Calculated properties

formula	symmetry	theory	result
O6Pb2RuTa	P4/mmm	PBEsol	lattice constant a 4.002 Å; lattice constant c 7.957 Å; density 10.32 g/cm³; mean distance to the nearest neighbour 2.121 Å; shortest distance from O to its first shell of neighbours 1.963 Å; longest distance from O to its first shell of neighbours 2.016 Å
AlBInN3	Cm	PBEsol	lattice constant a 10.13 Å; lattice constant b 3.005 Å; lattice constant c 4.407 Å; density 5.350 g/cm³; mean distance to the nearest neighbour 1.734 Å; β of the conventional cell 115.8 °